According to r2SCAN meta-GGA, the Ba2Nb7O6N4 (001) surface in #139 has a surface energy per unit area of 0.53 J m-2. At the DFT (PBEsol) level, the (110) surface of HfZn in Cmcm shows a surface energy per unit area of 1.93 J m-2. According to r2SCAN meta-GGA, the Ta3VN4 (20-23) surface in #187 has a surface energy per unit area of 3.04 J m-2. According to r²SCAN+rVV10, the (152) surface of CdBe4Te5 in Imm2 has a surface energy per unit area of 0.49 J m-2. At the r2SCAN meta-GGA level, the Sc15VRu8OsPt7 (201) surface in #8 shows a surface energy per unit area of 2.00 J m-2. According to RPBE, the (210) surface of In3GaBi4 in P-43m has a surface energy per unit area of 0.17 J m-2. According to r2SCAN meta-GGA, the (001) surface of HfSn2O6 in Pmma has a surface energy per unit area of 1.32 J m-2. According to r2SCAN meta-GGA, the Mg8Zn3GaSe12 (100) surface in #8 has a surface energy per unit area of 0.43 J m-2. At the r2SCAN meta-GGA level, the Ti3TaO3N (001) surface in #38 shows a surface energy per unit area of 2.06 J m-2. At the r2SCAN meta-GGA level, the ZnWN2 (10-11) surface in #186 (remark: may be polar) shows a surface energy per unit area of 2.10 J m-2. According to r2SCAN meta-GGA, the Mg5TeSe3S (102) surface in #1 has a surface energy per unit area of 0.52 J m-2. According to r2SCAN meta-GGA, the Cd2Nb2O7 (100) surface in #46 has a surface energy per unit area of 1.13 J m-2. At the r2SCAN meta-GGA level, the Sr12RuGe3H6O4 (110) surface in #204 shows a surface energy per unit area of 0.68 J m-2. According to r2SCAN meta-GGA, the (010) surface of Ca5La2Ti8O24 in Pm has a surface energy per unit area of 1.15 J m-2. According to r2SCAN meta-GGA, the SnGe2 (013) surface in #74 has a surface energy per unit area of 0.74 J m-2. According to r2SCAN meta-GGA, the KMnS2 (110) surface in #122 has a surface energy per unit area of 0.40 J m-2. At the r2SCAN meta-GGA level, the MgCd2GeTe4 (001) surface in #82 shows a surface energy per unit area of 0.26 J m-2. According to r²SCAN+rVV10, the RhCuAl2 (111) surface in #225 has a surface energy per unit area of 1.82 J m-2. According to r2SCAN meta-GGA, the Al2SiSe (211) surface in #122 has a surface energy per unit area of 0.85 J m-2. According to r2SCAN meta-GGA, the (010) surface of Ca5Au2Tl4 in Pbam has a surface energy per unit area of 0.75 J m-2. According to r2SCAN meta-GGA, the BeZn2Si3As6 (010) surface in #33 has a surface energy per unit area of 0.70 J m-2. At the r2SCAN meta-GGA level, the Be4GeAs4 (211) surface in #215 (remark: perhaps lowered by a distortion) shows a surface energy per unit area of 0.62 J m-2. According to r2SCAN meta-GGA, the PbHf15O32 (10-1) surface in #1 has a surface energy per unit area of 1.53 J m-2. According to r2SCAN meta-GGA, the (210) surface of TiGe in Pnma has a surface energy per unit area of 1.13 J m-2. At the r2SCAN meta-GGA level, the (012) surface of K6Cu3MnTa2Se4S8 in Fddd shows a surface energy per unit area of 0.20 J m-2. At the DFT (PBEsol) level, the Ni2TaSi (11-22) surface in #194 (spin-restricted) shows a surface energy per unit area of 2.88 J m-2. According to r2SCAN meta-GGA, a (001)-oriented surface of Ba5Nb2O9(O2) in #15 (remark: may be polar) has a surface energy per unit area of 1.12 J m-2. At the r2SCAN meta-GGA level, the Y2Ni2O7 (110) surface in #227 (spin-restricted) shows a surface energy per unit area of 1.45 J m-2. At the r2SCAN meta-GGA level, the Ag2Nb13S24 (0001) surface in #156 shows a surface energy per unit area of 0.26 J m-2. At the r2SCAN meta-GGA level, the AcSn3 (110) surface in #221 shows a surface energy per unit area of 0.55 J m-2. According to r2SCAN meta-GGA, the Li10Mg3Zn7N10 (511) surface in #21 (remark: may be polar) has a surface energy per unit area of 1.13 J m-2. At the r²SCAN+rVV10 level, the NaNbTe2 (10-10) surface in #194 shows a surface energy per unit area of 0.61 J m-2.